- ordered Mg0.25Zn0.75GeO3 (#5): DFT-PBEsol excess enthalpy over a mechanical mixture of C2/c MgGeO3 and C2/c ZnGeO3 -1.383 meV/atom